HNEt2 adsorbed on amorphous HfO2 with 6.7 OH per nm², undissociated, 0.84 molecules/nm²; RPBE-D3//r2SCAN+rVV10 (remark: not checked against measurements; one small patch, and a learned potential made the glass); adsorption energy (negative if bound) -1.31 eV